Si(100)-(2×1), with one H on each dimer atom, reaction Si-H* + HfCl4 → Si-HfCl3* + HCl (ligand exchange on a hydrogen-ended surface), 1.18 nm² cell
functional: r²SCAN+rVV10
remark: not checked against measurements
adsorption energy prior to reaction, negative for binding: -0.46 eV
reaction energy from separated reactants to separated products: 1.43 eV
energy of reaction from isolated reactants to adsorbed products, before any product desorbs: 1.03 eV
energy required to desorb the gaseous product: 0.40 eV

hydroxylated monoclinic ZrO2(-111) with 4.5 bridging OH/nm², reaction OH* + MeSO3H → O3SMe* + H2O (surface group's replacement), 1.33 nm² cell
functional: r²SCAN+rVV10
remark: not checked against measurements
adsorption energy prior to reaction, negative for binding: -1.29 eV

α-cristobalite SiO2(101) with 4.9 single silanols per nm², reaction O-Sn(NMe2)3* + H → O-Sn(NMe2)2(NMeCH2)* + H2 (hydrogen abstraction by a radical; following O-H* + Sn(NMe2)4 → O-Sn(NMe2)3* + HNMe2; the grafted Sn is bonded to one O of the surface), 1.63 nm² cell
functional: ωB97M-V//r²SCAN+rVV10
remark: not checked against measurements
adsorption energy prior to reaction, negative for binding: 0.18 eV
reaction energy from separated reactants to separated products: -0.53 eV
energy of reaction from isolated reactants to adsorbed products, before any product desorbs: -0.57 eV
energy required to desorb the gaseous product: 0.04 eV

OH/H-terminated Si0.5Ge0.5(100) (OH on Si and H on Ge in each dimer, alternating sides of the row), etch step (*Ge)(*GeH)(*Si)Si(OH) + HBr(g) → (*GeH)(*Si)SiBr(OH) + *GeH (HBr breaking the Si-Ge back bond), at the Si that starts bonded to O at 1.66, Si at 2.36, Ge at 2.39 and Ge at 2.47 Å, whose 2.39 Å bond breaks, 1.22 nm² cell
functional: RPBE//r²SCAN+rVV10
remark: not checked against measurements; one random arrangement of the alloy
pre-reaction adsorption energy (negative = favorable): -0.11 eV
reaction energy from separated reactants to product at the most favorable site found: 0.21 eV